Calculated properties

- Sr2ZnSn3 [Cm]: DFT-r2SCAN reflectivity (450 nm) 47 %, reflectivity (550 nm) 48 %, reflectivity (633 nm) 45 %, reflectivity (650 nm) 45 %
- Ti5MoBi2 [I4/mmm]: DFT-r2SCAN shear modulus G 61.0 GPa, elastic modulus (E) 158 GPa, Poisson's ratio 0.29, crystal density 8.52 g/cc, incompressibility K 125 GPa, elastic anisotropy (universal index) 0.11
- Na2AgCeBr8 [P-1]: r²SCAN+rVV10 shifted to the HSE06 gap refractive index (589 nm, 35° from c) 2.04, 589 nm refractive index along an indicatrix axis inclined at 37° to b 2.41, index of refraction at 589 nm approximately perpendicular to the bc-plane 3.03
- orthorhombic MnAl [Pmma, no. 51]: DFT-r2SCAN volume per atom 14 Å^3/atom
- TbMnGe [Pnma]: DFT-r2SCAN C$_{44}$ 74.2 GPa, C$_{55}$ 54.9 GPa, C$_{66}$ 73.3 GPa
- trigonal La$_{2}$GeI$_{2}$ [P$\bar{3}$m1, no. 164]: r²SCAN+rVV10 energy offset between the first and second valence bands 0.00 eV
- monoclinic RbAgBiCl$_{6}$ [C2, no. 5]: r²SCAN+rVV10 Rb 4p orbital occupancy per atom 6.0, VBM-referenced center of mass of the occupied Rb 4p partial DOS -8.93 eV, Ag 4d orbital occupancy per atom 9.5, VBM-referenced center of mass of the occupied Ag 4d partial DOS -3.05 eV, Bi 6s orbital occupancy per atom 2.0, VBM-referenced center of mass of the occupied Bi 6s partial DOS -8.90 eV
- tetragonal MnFe$_{2}$Ir [P4/mmm, no. 123]: r²SCAN+SOC magneto-crystalline anisotropy energy density K$_{MCA}$ 11.6 MJ/m³, E$_{MCA}$ 1.2 meV per magnetic atom, magnetocrystalline anisotropy field μ₀H_A 70 T, magnetic hardness parameter κ 9.16, theoretical limit of the magnetic energy product (BH)_max 34 kJ/m³, spin magnetization 0.42 T